## low-density amorphous InGaZnO₄ (5.53 g/cm³), Zn atom (with a share of the trapped electrons; neighbours O at 1.95 Å; H at 1.67 Å; nearest metal In at 2.56 Å; 1.22 Å from the defect) at an O vacancy holding one H (charge -1; as H on metal; the missing O was bonded to 1 In and 2 Zn; nearest metals Zn at 1.2 Å, In at 1.9 Å, Zn at 2.1 Å, Ga at 3.1 Å and Zn at 3.7 Å)
LAK ΔSCF on r2SCAN geometries results
remark: not checked against measurements; a learned potential made the glass; metals trap two of the electrons, and in HSE06 such forms are almost never as stable as charge +1; includes a lasting rearrangement of the glass; without the cell's charged background, about 0.2 eV higher per unit of positive charge
Zn 2p core-level shift (CLS) from the mean Zn binding energy in the pristine film: 0.60 eV